First-principles data

formula, space group, functional, wavenumber of the lowest-lying optical phonon at the Brillouin zone centre (negative if imaginary) [cm-1]
InGa3As4, Pmm2, DFT (PBEsol), 53.43